Computed values

r²SCAN+rVV10 and HSE06 gives Y6CoBr10 (P-1) a strongest infrared line of 249 cm-1, a strongest infrared line's intensity of 451 km/mol, a total infrared intensity of 2895 km/mol and a highest polar longitudinal frequency of 279 cm-1.

DFT-r2SCAN predicts that RbTi2(PO4)3 (R-3c) has a strongest infrared line of 970 cm-1, a strongest infrared line's intensity of 6212 km/mol, a total infrared intensity of 29589 km/mol and a highest polar longitudinal frequency of 1217 cm-1.

r²SCAN+rVV10 and r²SCAN predicts that BaGa2Te2S2 (Cccm) has a strongest infrared line of 274 cm-1, a strongest infrared line's intensity of 824 km/mol, a total infrared intensity of 1908 km/mol and a highest polar longitudinal frequency of 352 cm-1.

DFT-r2SCAN gives rhombohedral YScO3 (#148) a strongest infrared line of 304 cm-1, a strongest infrared line's intensity of 1897 km/mol, a total infrared intensity of 5156 km/mol and a highest polar longitudinal frequency of 676 cm-1.

DFT-r2SCAN predicts that rhombohedral CaTiF6 (#148) has a strongest infrared line of 546 cm-1, a strongest infrared line's intensity of 1813 km/mol, a total infrared intensity of 3707 km/mol and a highest polar longitudinal frequency of 703 cm-1.

DFT-r2SCAN predicts that ScGaO3 (P63cm) has a strongest infrared line of 335 cm-1, a strongest infrared line's intensity of 1146 km/mol, a total infrared intensity of 4207 km/mol and a highest polar longitudinal frequency of 734 cm-1.

DFT-r2SCAN gives monoclinic YAl3N4 (#8) a strongest infrared line of 604 cm-1, a strongest infrared line's intensity of 1839 km/mol, a total infrared intensity of 9061 km/mol and a highest polar longitudinal frequency of 837 cm-1.

r²SCAN+rVV10 and r²SCAN predicts that tetragonal SrZnCl4 (#88) has a strongest infrared line of 276 cm-1, a strongest infrared line's intensity of 328 km/mol, a total infrared intensity of 924 km/mol and a highest polar longitudinal frequency of 315 cm-1.

DFT-r2SCAN gives rhombohedral BaTiO3 a strongest infrared line of 243 cm-1, a strongest infrared line's intensity of 4654 km/mol, a total infrared intensity of 8028 km/mol and a highest polar longitudinal frequency of 708 cm-1.

DFT-r2SCAN predicts that LaLuO3 (Pnma) has a strongest infrared line of 223 cm-1, a strongest infrared line's intensity of 740 km/mol, a total infrared intensity of 4557 km/mol and a highest polar longitudinal frequency of 599 cm-1.

r²SCAN and HSE06 predicts that monoclinic CuMnGaS3 (#8) has a strongest infrared line of 300 cm-1, a strongest infrared line's intensity of 318 km/mol, a total infrared intensity of 1457 km/mol and a highest polar longitudinal frequency of 398 cm-1.

r²SCAN+rVV10 and r²SCAN gives rhombohedral Mg2TeS (#160) a strongest infrared line of 277 cm-1, a strongest infrared line's intensity of 796 km/mol, a total infrared intensity of 1342 km/mol and a highest polar longitudinal frequency of 394 cm-1.

DFT-r2SCAN gives monoclinic Nd4Cu2O7 (#12) a strongest infrared line of 337 cm-1, a strongest infrared line's intensity of 2023 km/mol, a total infrared intensity of 9527 km/mol and a highest polar longitudinal frequency of 659 cm-1.

DFT-r2SCAN predicts that monoclinic RuAsTe (#14) has a strongest infrared line of 249 cm-1, a strongest infrared line's intensity of 425 km/mol, a total infrared intensity of 1438 km/mol and a highest polar longitudinal frequency of 317 cm-1.

r²SCAN+U and HSE06 predicts that hexagonal Zn2Mn3O8 (#186) has a strongest infrared line of 451 cm-1, a strongest infrared line's intensity of 5257 km/mol, a total infrared intensity of 11480 km/mol and a highest polar longitudinal frequency of 730 cm-1.

DFT-r2SCAN predicts that orthorhombic Y2SiO4S (#57) has a strongest infrared line of 957 cm-1, a strongest infrared line's intensity of 922 km/mol, a total infrared intensity of 6328 km/mol and a highest polar longitudinal frequency of 1017 cm-1.

r²SCAN+U and HSE06 predicts that double perovskite Sm2NiMnO6 has a strongest infrared line of 452 cm-1, a strongest infrared line's intensity of 1187 km/mol, a total infrared intensity of 8739 km/mol and a highest polar longitudinal frequency of 689 cm-1.

r²SCAN+rVV10 and r²SCAN predicts that MgIn2Te4 (P-42m) has a strongest infrared line of 147 cm-1, a strongest infrared line's intensity of 324 km/mol, a total infrared intensity of 1200 km/mol and a highest polar longitudinal frequency of 275 cm-1.

DFT-r2SCAN gives CaLaGa3OS6 (P21) a strongest infrared line of 419 cm-1, a strongest infrared line's intensity of 533 km/mol, a total infrared intensity of 5414 km/mol and a highest polar longitudinal frequency of 648 cm-1.

DFT-r2SCAN gives trigonal LaZrSbO6 (#163) a strongest infrared line of 415 cm-1, a strongest infrared line's intensity of 2832 km/mol, a total infrared intensity of 8560 km/mol and a highest polar longitudinal frequency of 691 cm-1.

DFT-r2SCAN gives monoclinic Sr2Hf3O8 (#12) a strongest infrared line of 279 cm-1, a strongest infrared line's intensity of 2721 km/mol, a total infrared intensity of 10612 km/mol and a highest polar longitudinal frequency of 659 cm-1.

DFT-r2SCAN gives rhombohedral YAg3S3 (#148) a strongest infrared line of 233 cm-1, a strongest infrared line's intensity of 1362 km/mol, a total infrared intensity of 2628 km/mol and a highest polar longitudinal frequency of 306 cm-1.

DFT-r2SCAN predicts that triclinic Y3BiO7 (#2) has a strongest infrared line of 300 cm-1, a strongest infrared line's intensity of 1413 km/mol, a total infrared intensity of 8995 km/mol and a highest polar longitudinal frequency of 665 cm-1.

DFT-r2SCAN predicts that Tb3Si2S8I (C2/c) has a strongest infrared line of 557 cm-1, a strongest infrared line's intensity of 762 km/mol, a total infrared intensity of 5681 km/mol and a highest polar longitudinal frequency of 584 cm-1.